Q: What does r²SCAN give for a neutral Pt-site vacancy (V_Pt) in Mg₂₄Pt₁₆Zn₉ (R3m) (Pt-rich)?
A: The defect formation energy is 0.75 eV.

Task: estimate the r2SCAN, against HSE06's band edges result for O vacancy in LiLa2SbO6 (P21/c).
Answer: defect's donor level, below the conduction-band bottom 3.28 eV and defect's deepest level, from the nearer band edge 2.72 eV